DFT results

Compound & Space group & Case & Theory & Remark & Result \\
\hline
non-crystalline In–Ga–Zn oxide with [In]:[Ga]:[Zn] = 2:3:1 & - & O atom (of a hydroxyl; neighbours Ga at 1.89 Å (which has 5 O), In at 2.10 Å (6 O), Zn at 2.27 Å (5 O); H at 0.990 Å; 0.99 Å from the defect) at interstitial H (charge +1; as a hydroxyl; nearest metals Ga at 2.4 Å, Ga at 2.5 Å, Ga at 2.6 Å, In at 2.8 Å and Zn at 2.8 Å) & LAK ΔSCF on r2SCAN geometries & a learned potential made the glass; without the cell's charged background, about 0.2 eV higher per unit of positive charge & core-level O 1s binding-energy shift (relative to its element's mean in the defect-free film) 1.30 eV \\
a-Al$_2$O$_3$/a-InGaZn$_4$O$_7$ stack & - & O atom (bonded to 2 Zn at 1.97 to 2.09 Å and 1 In at 2.18 Å; 3.8 Å from the defect's centre; 6.9 Å into the amorphous InGaZn4O7 from the interface) at N on O's site with added H (charge 0; 6.8 Å into the amorphous InGaZn4O7 from the interface) in a stack & PBEsol ΔSCF on HSE06 geometries & atoms' shifts narrowly missed their lab check; one small model of the interface; includes a wider rearrangement of the stack & core-level O 1s binding-energy shift (relative to the mean line inside the amorphous InGaZn4O7 without the defect) -0.60 eV; initial-state part of the O 1s shift (relative to the mean line inside the amorphous InGaZn4O7 without the defect) -0.44 eV; final-state (screening) part of the O 1s shift (relative to the mean line inside the amorphous InGaZn4O7 without the defect) -0.16 eV \\
amorphous layers of HfO$_2$ and SiO$_2$ between TiN(001) contacts with 1.7 × 10¹⁴ cm⁻² of additional oxygen & - & O atom (bonded to 2 Si at 1.59 to 1.66 Å with an angle of 166°; 2.2 Å from the defect's centre; 4.0 Å into the amorphous SiO2 from the electrode's outer plane) at an O vacancy (2.0 Å into the amorphous SiO2 from the electrode's outer plane) in a stack & LAK ΔSCF on r2SCAN geometries & atoms' shifts narrowly missed their lab check; one small model of the interface; the stack has a lower, rebuilt form & core-level O 1s binding-energy shift (relative to the same atom without the defect) -0.92 eV \\
TiN(001)–amorphous SiO$_2$–TiN(001) junction with O added at an areal density of 1.7 nm⁻² & - & O atom (bonded to 2 Si at 1.57 to 1.59 Å with an angle of 154°; 2.5 Å from the defect's centre; 3.4 Å into the amorphous SiO2 from the electrode's outer plane) at interstitial O (1.8 Å into the amorphous SiO2 from the electrode's outer plane) in a stack & r2SCAN ΔSCF & atoms' shifts narrowly missed their lab check; one small model of the interface; the shift's zero is unsure by a few tenths of an eV & core-level O 1s binding-energy shift (relative to the mean line 3 to 5.5 Å from the metal in the amorphous SiO2 without the defect) -0.34 eV \\
non-crystalline In–Ga–Zn oxide with [In]:[Ga]:[Zn] = 1:2:1 & - & O atom (neighbours Ga at 1.83 Å (which has 4 O), Zn at 1.92 Å (4 O), Ga at 1.97 Å (4 O), Zn at 2.37 Å (5 O); 2.63 Å from the defect) at interstitial H (charge -1; as H on metal; nearest metals Ga at 1.6 Å, Ga at 2.7 Å, Ga at 2.9 Å, Zn at 3.2 Å and Zn at 3.4 Å) & r2SCAN ΔSCF & not checked against measurements; a learned potential made the glass; usually not the lowest form at this charge; without the cell's charged background, about 0.2 eV higher per unit of positive charge & core-level O 1s binding-energy shift (relative to its element's mean in the defect-free film) 0.25 eV \\
amorphous HfO2 on amorphous In3GaZn2O8 & - & O atom (bonded to 1 O at 1.46 Å and 2 Hf at 2.19 to 2.32 Å; 2.7 Å from the defect's centre; 3.9 Å into the amorphous HfO2 from the interface) at interstitial O (charge 0; 2.8 Å into the amorphous HfO2 from the interface) in a stack & PBEsol ΔSCF on HSE06 geometries & atoms' shifts narrowly missed their lab check; one small model of the interface; includes a wider rearrangement of the stack; atoms move off their sites; a final state kept from drawing electrons into an empty level & core-level O 1s binding-energy shift (relative to the mean line inside the amorphous HfO2 without the defect) 2.18 eV; initial-state part of the O 1s shift (relative to the mean line inside the amorphous HfO2 without the defect) 2.17 eV; final-state (screening) part of the O 1s shift (relative to the mean line inside the amorphous HfO2 without the defect) 0.01 eV \\
ordered Hf$_{0.5}$Zr$_{0.5}$O$_2$ & #7 & yttrium substituting for zirconium neighboring aluminum substituting for zirconium (Y$_{\mathrm{Zr}}$–Al$_{\mathrm{Zr}}$), polar orthorhombic phase, Hf and Zr in alternate (001) planes, charge 0, atom: O with 1 O at 1.50 Å, 1 Al at 1.88 Å and 1 Hf at 2.31 Å, 1.9 Å from the defect & HSE06 ΔSCF on r2SCAN geometries & such values missed their lab check & core-level O 1s binding-energy shift (relative to the same site in the perfect crystal) 3.01 eV; core-level O 1s binding-energy shift (relative to the mean over O's sites in the perfect crystal) 2.77 eV \\
bare Mo(110) surface & - & O atom (in C11H10Co2O5; bonded to C) of the adsorbed product of the step CCTBA → CO* + C11H10Co2O5* (CCTBA dissociates at its Co-C bond), 0.89 nm⁻² coverage & PBEsol ΔSCF on r2SCAN+rVV10 geometries & not checked against measurements; the product may have lower forms; a charge-transfer final state, so the main line may lie higher & core-level O 1s binding-energy shift (relative to O bonded to C in gaseous CCTBA, after adding the adsorbate-free surface's work function) -2.07 eV \\
amorphous ternary oxide containing gallium and zinc in a mole ratio of 1 to 5 & - & O atom (of a hydroxyl; neighbours Zn at 2.00 Å (which has 4 O), Zn at 2.01 Å (4 O), Zn at 2.04 Å (4 O); H at 0.975 Å; 0.98 Å from the defect) at interstitial H (charge -1; as a hydroxyl; nearest metals Zn at 2.2 Å, Zn at 2.4 Å, Zn at 2.4 Å, Zn at 2.4 Å and Zn at 2.8 Å) & LAK ΔSCF on r2SCAN geometries & a learned potential made the glass; it may ionize in a larger cell; metals trap two of the electrons, and in HSE06 such forms are almost never as stable as charge +1; includes a lasting rearrangement of the glass; without the cell's charged background, about 0.2 eV higher per unit of positive charge & core-level O 1s binding-energy shift (relative to its element's mean in the defect-free film) 1.88 eV \\
cubic yttrium oxide & - & hydrogen interstitial defect neighboring aluminum substituting for yttrium (H$_{\mathrm{i}}$–Al$_{\mathrm{Y}}$), charge +1, on the Y site with 6 O at 2.25 to 2.33 Å, atom: O with 1 H at 0.99 Å, 3 Y at 2.34 to 2.46 Å, 1 Al at 2.79 Å and 1 O at 2.79 Å, 1.0 Å from the defect & r2SCAN ΔSCF & such values missed their lab check & core-level O 1s binding-energy shift (relative to the perfect crystal) 2.14 eV; initial-state part of the O 1s shift (relative to the perfect crystal) 1.44 eV; final-state (screening) part of the O 1s shift (relative to the perfect crystal) 0.70 eV \\
non-crystalline In–Ga–Zn oxide with [In]:[Ga]:[Zn] = 3:2:1 & - & O atom (neighbours Ga at 1.90 Å (which has 5 O), Zn at 1.99 Å (5 O), In at 2.10 Å (6 O); 2.47 Å from the defect) at an O vacancy (charge 0; the missing O was bonded to 1 In and 2 Ga; nearest metals Ga at 1.5 Å, Ga at 1.7 Å, In at 2.7 Å, Ga at 3.3 Å and Zn at 3.6 Å) & LAK ΔSCF on r2SCAN geometries & not checked against measurements; a learned potential made the glass & core-level O 1s binding-energy shift (relative to its element's mean in the defect-free film) -0.21 eV \\
TaN(100) (cubic, clean, distorted) & - & O atom (bonded to H and C, and to Ta of the surface) of intact adsorbed EtCOOH, 0.65 nm⁻² coverage & PBEsol ΔSCF on r2SCAN+rVV10 geometries & not checked against measurements; the thin slab distorts; the surface is metastable, as it has a lower form; the slab is probably too thin, so it may be 0.4 eV off; at best metastable, as a reacted form is lower & core-level O 1s binding-energy shift (relative to O bonded to H and C in gaseous EtCOOH, after adding the adsorbate-free surface's work function) -2.87 eV \\
α-quartz silica & - & potassium interstitial defect neighboring aluminum substituting for silicon (K$_{\mathrm{i}}$–Al$_{\mathrm{Si}}$), charge 0, atom: O with 1 Si at 1.58 Å, 1 Al at 1.76 Å and 1 K at 2.38 Å, 1.8 Å from the defect & r2SCAN ΔSCF & such values missed their lab check & core-level O 1s binding-energy shift (relative to the perfect crystal) -1.18 eV; initial-state part of the O 1s shift (relative to the perfect crystal) -1.03 eV; final-state (screening) part of the O 1s shift (relative to the perfect crystal) -0.15 eV \\
amorphous ternary oxide containing gallium and zinc in a mole ratio of 5 to 1 & - & hydroxyl's O at interstitial H (charge -1; with two electrons trapped on metals) & LAK ΔSCF on r2SCAN geometries & a learned potential made the glass; without the cell's charged background, about 0.2 eV higher per unit of positive charge; some sites may ionize in a larger cell; some sites aren't minima in HSE06; most sites include a lasting rearrangement of the glass & core-level O 1s binding-energy shift (relative to its element's mean in the defect-free film, mean over 36 sites) 0.89 eV; core-level O 1s binding-energy shift (relative to its element's mean in the defect-free film, lowest of 36 sites) -0.06 eV; core-level O 1s binding-energy shift (relative to its element's mean in the defect-free film, highest of 36 sites) 1.79 eV; core-level O 1s binding-energy shift (relative to its element's mean in the defect-free film, mean over the 20 sites where it's bonded to 2 Ga) 0.95 eV; core-level O 1s binding-energy shift (relative to its element's mean in the defect-free film, mean over the 6 sites where it's bonded to 2 Ga and 1 Zn) 0.74 eV; core-level O 1s binding-energy shift (relative to its element's mean in the defect-free film, mean over the 7 sites where it's bonded to 1 Ga and 1 Zn) 0.66 eV \\
amorphous In-Ga-Zn oxide (In:Ga:Zn = 1:3:6) & - & O atom (neighbours Ga at 1.83 Å (which has 4 O), Zn at 1.93 Å (4 O), Zn at 1.93 Å (4 O)), defect-free, quenched sample 7 & HSE06 ΔSCF on r2SCAN geometries & not checked against measurements; a learned potential made the glass & core-level O 1s binding-energy shift (relative to its element's mean in the defect-free film) -0.07 eV \\
amorphous HfO2 on amorphous In2O3 & - & O atom (bonded to 1 H at 1.00 Å, 1 Hf at 2.22 Å and 2 In at 2.31 to 2.35 Å; bonded to the added H; 0.7 Å into the amorphous In2O3 from the interface) at interstitial H (charge +1; 1.0 Å into the amorphous In2O3 from the interface) in a stack & PBEsol ΔSCF on HSE06 geometries & atoms' shifts narrowly missed their lab check; one small model of the interface & core-level O 1s binding-energy shift (relative to the mean line inside the amorphous In2O3 without the defect) 1.29 eV; initial-state part of the O 1s shift (relative to the mean line inside the amorphous In2O3 without the defect) 0.57 eV; final-state (screening) part of the O 1s shift (relative to the mean line inside the amorphous In2O3 without the defect) 0.72 eV \\
amorphous In-Zn oxide (In:Zn = 5:1) & - & O atom (neighbours In at 2.12 Å (which has 5 O), In at 2.13 Å (5 O), Zn at 2.21 Å (5 O), In at 2.36 Å (6 O); 2.03 Å from the defect) at an O vacancy holding one H (charge +1; as H on metal; the missing O was bonded to 4 In; nearest metals In at 2.0 Å, In at 2.3 Å, In at 2.5 Å, In at 2.9 Å and Zn at 3.4 Å) & LAK ΔSCF on r2SCAN geometries & not checked against measurements; a learned potential made the glass; without the cell's charged background, about 0.2 eV higher per unit of positive charge & core-level O 1s binding-energy shift (relative to its element's mean in the defect-free film) -0.14 eV \\
a-HfO$_2$/a-Al$_2$O$_3$ stack & - & O atom (bonded to 1 Al at 1.74 Å and 2 Hf at 2.07 to 2.12 Å; 2.3 Å from the defect's centre; 0.5 Å into the amorphous Al2O3 from the interface) at an O vacancy (charge 0; 1.9 Å into the amorphous Al2O3 from the interface) in a stack & r2SCAN ΔSCF on HSE06 geometries & atoms' shifts narrowly missed their lab check; one small model of the interface & core-level O 1s binding-energy shift (relative to the mean line inside the amorphous Al2O3 without the defect) -0.22 eV \\
bare hexagonal La2O3(0001) & - & O atom (bonded to H and C, and to La of the surface) of intact adsorbed acetic acid, coverage 0.83 per nm² & r2SCAN ΔSCF on r2SCAN+rVV10 geometries & not checked against measurements; at best metastable, as a reacted form is lower; a little less sure, as it converged slowly & core-level O 1s binding-energy shift (relative to O bonded to H and C in gaseous AcOH) -3.19 eV; final-state (screening) part of the O 1s shift (relative to O bonded to H and C in gaseous AcOH) -1.90 eV \\
TiN(001)/m-HfO$_2$(010)/TiN(001) stack & - & O atom (bonded to 1 Si at 1.61 Å and 1 Hf at 2.00 Å with an angle of 141°; bonded to the added Si; 4.1 Å into the monoclinic HfO2(010) from the electrode's outer plane) at Si on Hf's site (3.1 Å into the monoclinic HfO2(010) from the electrode's outer plane) in a stack & r2SCAN ΔSCF & atoms' shifts narrowly missed their lab check; one small model of the interface; the stack has a lower, rebuilt form; includes a wider rearrangement of the stack & core-level O 1s binding-energy shift (relative to the same atom without the defect) 1.36 eV \\
amorphous HfO2 on amorphous InGaZnO4 & - & O atom (bonded to 2 Ga at 1.86 to 1.91 Å, 1 Zn at 1.93 Å and 1 In at 2.27 Å; 4.5 Å from the defect's centre; 4.8 Å into the amorphous InGaZnO4 from the interface) at an O vacancy with added 2 H (charge +2; 5.1 Å into the amorphous InGaZnO4 from the interface) in a stack & r2SCAN ΔSCF on HSE06 geometries & atoms' shifts narrowly missed their lab check; one small model of the interface; includes a wider rearrangement of the stack; the passivant doesn't stay bonded at the defect & core-level O 1s binding-energy shift (relative to the same atom without the defect) 0.71 eV \\
amorphous ZrO2 on amorphous Al2O3 & - & O atom (bonded to 3 Zr at 2.04 to 2.09 Å; 2.3 Å from the defect's centre; 4.2 Å into the amorphous ZrO2 from the interface) at interstitial H (charge -1; 2.0 Å into the amorphous ZrO2 from the interface) in a stack & PBEsol ΔSCF on HSE06 geometries & atoms' shifts narrowly missed their lab check; one small model of the interface & core-level O 1s binding-energy shift (relative to the mean line inside the amorphous ZrO2 without the defect) -0.48 eV; initial-state part of the O 1s shift (relative to the mean line inside the amorphous ZrO2 without the defect) -0.53 eV; final-state (screening) part of the O 1s shift (relative to the mean line inside the amorphous ZrO2 without the defect) 0.05 eV \\
monoclinic hafnium oxide & - & titanium substituting for hafnium neighboring aluminum substituting for hafnium (Ti$_{\mathrm{Hf}}$–Al$_{\mathrm{Hf}}$), charge -1, atom: O with 1 Al at 1.85 Å, 1 Ti at 2.01 Å and 1 Hf at 2.04 Å, 1.8 Å from the defect & PBEsol ΔSCF on r2SCAN geometries & such values missed their lab check & core-level O 1s binding-energy shift (relative to the same site in the perfect crystal) -0.30 eV; core-level O 1s binding-energy shift (relative to the mean over O's sites in the perfect crystal) -0.54 eV \\
amorphous In-Ga-Zn oxide (In:Ga:Zn = 2:1:2) & - & O atom (of a hydroxyl; neighbours In at 2.16 Å (which has 5 O), In at 2.22 Å (5 O), Zn at 2.33 Å (5 O); H at 0.981 Å; 0.98 Å from the defect) at two interstitial H from a split H2 (charge 0; as one H on metal and a hydroxyl; the metals nearest to either H are Zn at 1.6 Å, In at 2.7 Å, In at 2.8 Å, Zn at 2.8 Å and In at 3.1 Å) & HSE06 ΔSCF on r2SCAN geometries & a learned potential made the glass & core-level O 1s binding-energy shift (relative to its element's mean in the defect-free film) 1.34 eV \\